scalar-relativistic r2SCAN gives an isolated system of two neutral lanthanum atoms (lowest state found, V(r)/(Z_1Z_2e²/4πε_0r)) (remark: not checked against measurements) a screening function (0.35 Å apart) of 0.0832, a screening function (0.4 Å apart) of 0.0654, a screening function (0.45 Å apart) of 0.0522, a screening function (0.5 Å apart) of 0.0409, a screening function (0.6 Å apart) of 0.0267 and a screening function (0.7 Å apart) of 0.0187. HSE06 ΔSCF on r2SCAN+rVV10 geometries predicts that a surface Ga atom (bonded to 4 O; 1.6 Å below the adsorbate-free surface's top heavy atom) beside the adsorbed product of the step O-H* + O-GaMe2* → (O)2GaMe* + CH4 (earlier: GaMe3 binds at O-H and loses Me as CH4) on OH-terminated amorphous InGaZnO4 (6.9 OH nm⁻²) (θ = 0.86 nm⁻²) (remark: its lab check passed, but had no case like this; one small patch, and a learned potential made the glass; the surface is metastable, as it has a lower form; the product may have lower forms) has a core-level Ga 2p3/2 binding-energy shift (relative to the substrate's own line) of 0.23 eV. B2GP-PLYP-D3(BJ)//ωB97X-D3(BJ) gives the gas-phase ion-pair formation e⁻ + SiMe2Cl → SiMe2⁺ + Cl⁻ + e⁻ (remark: not checked against measurements) a thermochemical threshold energy at 0 K of 7.94 eV. HSE06-D3(BJ)//r2SCAN+rVV10 gives the etch step (*Si)(*SiH)2SiF + HF(g) + HF(g) → (*Si)(*SiH)SiF2 + *SiH2 + HF(g) (HF breaking the Si-Si chain bond, with a second HF as the proton's relay) on Si(110) with a monolayer of H (one on each outermost Si atom) (computational cell spanning 1.25 nm² in the surface plane) (remark: its k-points omit Γ, so the gap may be too wide) a lowest unoccupied level of the slab (after the step, with any gaseous product gone, relative to vacuum) of -3.26 eV.